Calculated properties

HSE06 gives the Cl–Si complex (ClC–SiC) in 4H-SiC (4H polytype, charge +2, spin 1/2, on the hexagonal site of C and the quasi-cubic site of C, about Cs symmetry, nucleus: Si with 4 C at 1.88 to 1.92 Å and 1 Si at 2.62 Å, 2.62 Å from the atom with the most spin) (remark: the isotropic part lacks core polarization) an isotropic ²⁹Si hyperfine parameter A_iso of -0.22 MHz and a ²⁹Si anisotropic hyperfine parameter b (with A∥ = a + 2b) of -1.46 MHz.
HSE06 on r2SCAN geometries predicts that an O atom (bonded to 3 In; 3.83 Å from the defect) at an O vacancy holding one H (charge -1; as H on metal; the missing O was bonded to 2 In and 2 Zn; nearest metals Zn at 1.7 Å, In at 2.2 Å, Zn at 2.3 Å, In at 2.6 Å and Zn at 3.7 Å) in amorphous In-Ga-Zn oxide (In:Ga:Zn = 3:1:1) (remark: such values missed their lab check; a learned potential made the glass; it may ionize in a larger cell; metals trap two of the electrons, and in HSE06 such forms are almost never as stable as charge +1) has a ¹⁷O C_Q of 5.73 MHz.
optB88-vdW//rev-vdW-DF2 gives Ir(CH₂CHCH₂)(CO)₃(ads) → Ir(CO)₃(ads) + CH₂CHCH₂(ads) on Ir(100) (remark: the same calculation in rev-vdW-DF2 missed its lab check; it probably has a faster way to split) an energy barrier for the surface reaction from the adsorbed initial state of 0.39 eV and an apparent activation energy relative to the gas-phase reactant of -4.61 eV.
RPBE//rev-vdW-DF2 gives the reaction CH3NH* → CH3N* + H* on Mo/Si-terminated tetragonal MoSi2(110) an energy barrier for the surface reaction from the adsorbed initial state of 1.12 eV.
r2SCAN+rVV10//rev-vdW-DF2 gives the reaction Rh(CH2CHCH2)(CO)2* → Rh(CH2CHCH2)(CO)* + CO* on Rh(100) (remark: the same calculation in rev-vdW-DF2 missed its lab check; it probably has a faster way to split) an energy barrier for the surface reaction from the adsorbed initial state of 0.14 eV and an apparent activation energy relative to the gas-phase reactant of -4.22 eV.
HSE06 gives an Al vacancy near the SiO₂/Al₀.₂₅Ga₀.₇₅N interface, polar faces of Al₀.₂₅Ga₀.₇₅N (interface 1 (SiO₂ against metal-polar (0001) Al₀.₂₅Ga₀.₇₅N), 5.8 Å into Al₀.₂₅Ga₀.₇₅N, bonded to 4 N) (remark: one site in one model; not converged with the cell's size; an unsure charge correction; this method missed its lab check) an effective correlation energy U (negative for negative-U behavior), charge state -2 of 0.41 eV.
PBEsol on r2SCAN geometries gives Sn on W's site in amorphous Ni55W45 (mean over sites) (remark: not checked against measurements; a learned potential made the glass; only 1 site gave a value) a substitutional energy with respect to bulk tin and bulk tungsten of 0.49 eV.
G0W0@ωB97X-D3(BJ)//ωB97X-D3(BJ) predicts that gaseous NiF(dmap) (name: (1-dimethylamino-2-propoxo)fluoronickel) (remark: not checked against measurements) has a binding energy of occupied level 31, counted from the highest, with levels of like energy grouped of 15.9 eV, a binding energy of occupied level 32, counted from the highest, with levels of like energy grouped of 16.0 eV, a binding energy of occupied level 33, counted from the highest, with levels of like energy grouped of 16.6 eV, a binding energy of occupied level 34, counted from the highest, with levels of like energy grouped of 16.6 eV, a binding energy of occupied level 35, counted from the highest, with levels of like energy grouped of 17.1 eV and a binding energy of occupied level 36, counted from the highest, with levels of like energy grouped of 17.3 eV.
r2SCAN-D4/SMD//B3LYP-D4 gives Si–N bond scission by N(CH₃)₄⁺/OH⁻ in water for the Si(NH₂)(OH)₂-NH₂ cluster model of silicon nitride (1 M pre-complexed etchant, +3 explicit H2O, associative route) (remark: this method missed its lab check; the change with temperature is unreliable; ωB97M-V's Si-N barriers are far below those from measured etch rates) a log10(k_Eyring/s⁻¹) per bond at 80 °C with 1 mol/L pre-associated etchant of 4.1.
r2SCAN ΔSCF on r2SCAN+rVV10 geometries predicts that an N atom (in C6H17N2OZr; bonded to 2 C and Zr; one of 2 alike) of the adsorbed product of the step O-Zr(NEtMe)3* + H2O → O-Zr(NEtMe)2(OH)* + HNEtMe (earlier: Zr(NEtMe)4 binds at O-H and loses NEtMe as HNEtMe) on hydroxylated hexagonal La₂O₃(0001) surface at a coverage of 10.0 OH nm⁻² (areal coverage of 0.83 per square nanometer) (remark: not checked against measurements; one of several forms of this termination; the surface is metastable, as it has a lower form; the product may have lower forms; a little less sure, as it converged slowly) has a N 1s core-level shift (CLS) referenced to N bonded to 2 C and Zr in a free Zr(NMeEt)4 molecule of -1.55 eV and a final-state (screening) part of the N 1s shift (relative to N bonded to 2 C and Zr in gaseous Zr(NEtMe)4) of -0.67 eV.
PBEsol on rescaled r2SCAN geometries gives an extra H atom in amorphous W4N (in one cell, at the highest saddle of the easiest endless path, with nearby atoms W 1.70, W 1.77, W 1.80 Å away, without zero-point energy) (remark: not checked against measurements; for H in metallic glasses such barriers are mostly above the measured ones; a learned potential made the glass) a permeation activation energy (per atom, referenced to gas-phase H₂) of 0.60 eV and an energy barrier to diffusion E_diff of 0.92 eV.
rev-vdW-DF2 gives O3 adsorbed on bare Re(0001) (coverage 0.95 per nm², reacted: split into 3 × O (on Re), 2 O-O bonds opened) (remark: the same calculation in r2SCAN+rVV10 missed its lab check; other products may be lower) a reaction energy for chemisorption from the gas, with reaction at the surface (negative = exothermic) of -12.15 eV.
PBEsol gives AlNi [Pm3̄m, cubic] (stretched along [210], otherwise unconstrained) (remark: the same calculation in r2SCAN missed its lab check; in r2SCAN an instability sets in before the peak) an ideal tensile strength (first maximum of the true stress) of 24.5 GPa.
G0W0@ωB97X-D3(BJ)//ωB97X-D3(BJ) predicts that gaseous MoHF5 (name: pentafluorohydridomolybdenum) (remark: not checked against measurements) has a binding energy of occupied level 1, counted from the highest, with levels of like energy grouped of 13.1 eV, a binding energy of occupied level 2, counted from the highest, with levels of like energy grouped of 14.7 eV, a binding energy of occupied level 3, counted from the highest, with levels of like energy grouped of 15.3 eV, a binding energy of occupied level 4, counted from the highest, with levels of like energy grouped of 15.7 eV, a binding energy of occupied level 5, counted from the highest, with levels of like energy grouped of 16.4 eV and a binding energy of occupied level 6, counted from the highest, with levels of like energy grouped of 17.2 eV.
PBEsol on r2SCAN geometries gives one impact of a neutral 5 eV O atom on NH₂- and NH-terminated a-Si₃N₄ (rearranged structure) (incident along the normal, aimed at a point 0.1 Å from the highest Si atom, on a line that passes 0.60 Å from H 0.7 Å above the top and 0.66 Å from N at the top, slab at 0 K, at the moment of the greatest force on the projectile) (remark: not checked against measurements; one trajectory, not a mean; a learned potential made the glass) a potential energy referenced to the undisturbed surface and a distant projectile of 1.63 eV.
HSE06 on r2SCAN geometries predicts that an O atom (bonded to 3 In and 1 Ga; 3.02 Å from the defect) at an O vacancy holding one H (charge -1; as H on metal; the missing O was bonded to 1 In and 3 Ga; nearest metals In at 1.5 Å, Ga at 1.7 Å, Ga at 2.1 Å, Ga at 2.7 Å and Ga at 3.0 Å) in amorphous In-Ga oxide (In:Ga = 1:1) (remark: such values missed their lab check; a learned potential made the glass; metals trap two of the electrons, and in HSE06 such forms are almost never as stable as charge +1; includes a lasting rearrangement of the glass) has a ¹⁷O C_Q of 4.64 MHz.
r2SCAN gives a vanadium substitutional on Ni in Ni₂Si [Pnma, orthorhombic] (most stable of the symmetry-inequivalent sites, chemical-potential limits from the pure elements or the onset of spontaneous vacancies, other compounds neglected) (remark: not checked against measurements) a V impurity formation energy in the Ni-rich limit, referenced to bulk V of 0.51 eV and a V impurity formation energy in the Si-rich limit, referenced to bulk V of -0.28 eV.
r2SCAN-D4/SMD//B3LYP-D4 gives the aqueous cleavage of the Si-O bond of Si(OSiH3)2(O⁻)-OSiH3 (a cluster model of SiO2 in an alkali) by water (helped by H3PO4) (3 further explicit waters, etchant at 1 mol/L, associative path) (remark: this method missed its lab check) a G(reactant complex) − G(separated reactants) at 25 °C of -52.5 kJ mol⁻¹, a relative free energy ΔG of the adduct IM1 at 25 °C (separated reactants taken as zero) of -1.1 kJ mol⁻¹, a G(TS2) − G(separated reactants) for H transfer at 25 °C of -6.3 kJ mol⁻¹, a ΔG(separated reactants → adduct Int2) at 25 °C of -10.0 kJ mol⁻¹, a G(INT3, adduct) − G(separated reactants) at 25 °C of -2.6 kJ mol⁻¹ and a ΔG‡ of TS4 (Si–O bond scission) measured from the separated reactants at 25 °C of 1.8 kJ mol⁻¹.
PBEsol gives ZrO₂ in the tetragonal P42/nmc phase with 3.12% germanium and 3.12% cerium substitution on the cation sublattice (fully relaxed Zr₃₀GeCeO₆₄ supercell, one special quasi-random structure) (remark: the same calculation in r2SCAN+rVV10 missed its lab check) a mean static dielectric constant at fixed strain of 43.0, a lowest eigenvalue of the clamped static dielectric tensor of 21.7, an intermediate principal static dielectric constant at constant strain of 52.5 and a maximum principal static dielectric constant, strain-clamped of 54.8.
ωB97M-V//r2SCAN+rVV10 gives the reaction O-H* + O-ZrCl3* → (O)2ZrCl2* + HCl (later ligand exchange; following O-H* + ZrCl4 → O-ZrCl3* + HCl; the grafted Zr is bonded to one O and one OH of the surface) on α-cristobalite SiO2(101) with 4.9 single silanols per nm² (1.63 nm² cell) (remark: r2SCAN+rVV10 missed its lab check on barriers) an activation barrier of 0.79 eV, a reverse activation energy from the adsorbed products of 0.26 eV and an overall activation energy, largest rise from any state to a later one, with desorption included of 0.79 eV.
r2SCAN gives a Zn atom (bonded to 4 O; 2.46 Å from the defect) at an O vacancy holding two H (charge +2; as one H on metal and a hydroxyl; the missing O was bonded to 1 Ga and 3 Zn; nearest metals Ga at 1.7 Å, Zn at 2.1 Å, Zn at 2.1 Å, Zn at 2.3 Å and Zn at 3.4 Å) in amorphous Ga-Zn-O with Ga:Zn = 1:5 (remark: not checked against measurements; a learned potential made the glass; without the cell's charged background, about 0.2 eV higher per unit of positive charge; with the core hole its sign may differ) an initial-state Zn 1s core-level binding energy shift relative to the Zn average in the defect-free film of 0.28 eV and an initial-state zinc 1s core-electron binding energy minus that of the same atom without the defect of -0.14 eV.
r2SCAN gives an O atom (bonded to 1 In, 1 Ga and 2 Zn; 2.94 Å from the defect) at interstitial H (charge -1; as H on metal; nearest metals Zn at 1.6 Å, Zn at 1.9 Å, Ga at 2.5 Å, Zn at 2.6 Å and Ga at 3.0 Å) in amorphous In-Ga-Zn oxide (In:Ga:Zn = 1:1:2) (remark: not checked against measurements; a learned potential made the glass; usually not the lowest form at this charge; without the cell's charged background, about 0.2 eV higher per unit of positive charge; with the core hole its sign may differ) an initial-state O 1s core-level binding energy shift relative to the O average in the defect-free film of -0.41 eV and an initial-state oxygen 1s core-electron binding energy minus that of the same atom without the defect of -0.17 eV.
rev-vdW-DF2 on r2SCAN+rVV10 geometries gives one NH3 molecule in a-GeS₂ (guest in the most stable position of one cell, its centre 2.81 Å from the nearest atom of the empty glass, nearest guest–host pair N–Ge at 2.00 Å) (remark: not checked against measurements; a learned potential made the glass; bonds of the glass change) a gas insertion energy E_ins (w.r.t. the free gas, negative for binding) of -1.07 eV.
ωB97M-V//r2SCAN+rVV10 gives the reaction La(OH)* + F* + H2O(g) → La(OH)2* + HF(g) at a top La atom (originally bonded to 9 F) on LaF₃(0001) surface (1.33 nm² slab cell) (remark: not checked against measurements) a reaction energy for uptake of the ligand of 0.57 eV.
RPBE//rev-vdW-DF2 predicts that the reaction Al(Me-amd)Cl2* → AlCl2* + Me-amd* on Al/Cu-terminated η2-CuAl(001) (axes b < c < a) (Me-amd: N,N'-dimethylacetamidinate) has an energy barrier for the surface reaction from the adsorbed initial state of 0.27 eV and an apparent activation energy relative to the gas-phase reactant of -0.32 eV.
rev-vdW-DF2 predicts that the reaction SiH2Cl2* → SiH2Cl* + Cl* on Si-terminated PtSi(011) (axes b < a < c) precovered with 3.8 CH2CHCH2 per nm² (slab cell with a surface area of 1.58 nm²) (remark: not checked against measurements) has a reaction energy with each species adsorbed separately of -0.71 eV.
rev-vdW-DF2 gives Hf(NH2)Cp2 adsorbed on Hf/N-terminated HfN(100) a minimum bond length from adsorbed-species hafnium to surface nitrogen of 2.20 Å, a minimum Hf(ads)-Hf(surf) bond distance of 3.00 Å, a minimum bond length from adsorbed-species carbon to surface hafnium of 2.39 Å, a minimum bond length from adsorbed-species nitrogen to surface hafnium of 2.24 Å, a longest Hf–C bond in the adsorbed species of 2.51 Å and a maximum C-C bond length within the adsorbate of 1.50 Å.
TASK gives interstitial O near the SiO₂/Si₀.₇₅Ge₀.₂₅(001) interface, with Si₀.₇₅Ge₀.₂₅ strained to match Si (1.8 Å into the Si₀.₇₅Ge₀.₂₅ from interface 1, 2 Si neighbours at charge 0, 2 Si at charge -2) (remark: one site in one model; one charge is only metastable; its rebonding leaves an atom further out short of a bond; the defect moves or rebonds away from this site; its depth differs with its charge; the same calculation in HSE06 missed its lab check) a (0/-1) charge transition level above the VBM of Si₀.₇₅Ge₀.₂₅ of 3.56 eV.
ωB97M-V/SMD//B3LYP-D4 with no outer waters gives the aqueous conversion of [Bi(CH3N5)(OH)2(H2O)3]⁺ (distorted octahedral, singlet, ligand bound by 1 ring N, protonated at ring N) to [Bi(CH3N5)(OH)2(H2O)]⁺ (seesaw, singlet, ligand bound by 1 ring N, protonated at ring N) (balanced by liquid water; ligand, in any protonation state: 5-aminotetrazolate) (remark: not checked against measurements) a ΔG⦵ at 25 °C of -17.9 kJ mol⁻¹.
rev-vdW-DF2 gives bond scission in SiH₃N(CH₃)₂* to give N(CH₃)₂* and SiH₃* on Si-terminated TaSi₂(101̄2) with a pre-existing I adlayer of 6.5 atoms per nm² (slab cell with a surface area of 1.53 nm²) (remark: this method missed its lab check on clean surfaces' barriers; the surface itself rearranges; the layer rearranges into a higher form than its reference, and a lower one may exist; the search may have missed a lower arrangement of the layer; it binds differently on the clean surface) a TS energy shift, covered minus clean surface, gas-referenced of 3.77 eV.
ωB97M-V/SMD//B3LYP-D4 predicts that aqueous peracetic acid with HF oxidizing the Ge-Ge bond of the germanium model cluster GeH(GeH₃)₂-GeH₃ (one-step oxidation by 1 molar preassociated etchant with 3 added explicit waters) (remark: this method missed its lab check; probably too high, as this functional overestimates saddles with a long O-O bond) has an electronic energy of the transition state relative to the separated reactants (2 Ge-O bonds form, Ge-Ge breaks, O-O breaks and H transfer) of 101.6 kJ/mol.
r2SCAN predicts that an interstitially incorporated O₂ molecule in amorphous indium-zinc oxide (In:Zn molar ratio of 1:2) (averaged over sites neighbouring voids) (remark: a learned potential made the glass; not checked against measurements, and a related check on crystals missed) has a (0/2-) transition level below the conduction band of 0.36 eV and a (0/-) acceptor level below the conduction band of 0.56 eV.